Simulation summary

| compound | space group | case | method | result |
|---|---|---|---|---|
| orthorhombic CsAlH₄ | - | - | r2SCAN meta-GGA | average phonon frequency of the Cs atoms 48 cm-1; average phonon frequency of the Al atoms 220 cm-1; average phonon frequency of the H atoms 951 cm-1 |
| rhombohedral scandium indium oxide ScInO₃ | R3̄, no. 148 | electron carriers | r²SCAN with spin–orbit coupling | Seebeck coefficient S at T = 600 K and doping concentration 1e+18 cm⁻³ -487 μV K⁻¹; Seebeck coefficient S at T = 600 K and doping concentration 1e+19 cm⁻³ -291 μV K⁻¹; Seebeck coefficient S at T = 600 K and doping concentration 1e+20 cm⁻³ -120 μV K⁻¹ |
| chalcopyrite AgAlSe2 | I-42d | at 300 K | r2SCAN meta-GGA | κL along a 0.91 W/(m·K); phonon thermal conductivity along b 0.91 W/(m·K); c-axis phonon thermal conductivity kph 0.73 W/(m·K) |
| hexagonal praseodymium bromide PrBr₃ | P6₃/m, no. 176 | at T = 600 K | r²SCAN+rVV10 | Λ_median of heat-carrying phonons 5.1 nm; median speed of heat-carrying phonons 1.7 km/s; median relaxation time of heat-carrying phonons 2.6 ps |